Calculated properties

Within r²SCAN molecular dynamics, the As primary knock-on atom (PKA) in ordered In0.5Ga0.5As (CuAu-ordered zinc blende structure, bonded to 2 Ga and 2 In, 144-atom cell at 0 K, kicked along [1 -0.15 -0.7], 42° from pointing at a bonded neighbour, on a line that passes 1.1 Å from the As atom 4.2 Å ahead, one trajectory after a recoil of 15.7 eV) is found to have a final N_vac(As) of 1, a final N_vac(Ga) of 0.00, a final N_vac(In) of 0.00, a residual misplaced atom count (interstitial, shifted or anti-site) of 2, a number of atoms that replaced another atom of the same element of 0.00 and a distance between the initial and final positions of the primary knock-on atom (PKA) of 5.2 Å.